Calculated properties

Within SevenNet-l3i5 (machine-learned potential), O$_4$SiSr$_2$ [No. 139] is found to have a Hill shear modulus of 71.51 GPa, a VRH Young's modulus of 181.4 GPa, a C11 of 191.0 GPa, a C12 of 89.71 GPa, a C13 of 95.30 GPa and a C33 of 238.3 GPa.